Simulation summary

Within DFT-PBEsol, Ag2Zn (space group I4/mmm) (+2.4% biaxial strain in the (100) plane) is found to have an average DOS within approximately ±0.2 eV of the Fermi level of 0.281 states/eV per atom and an avg. Fermi velocity vF of 11.60 10⁵ m/s.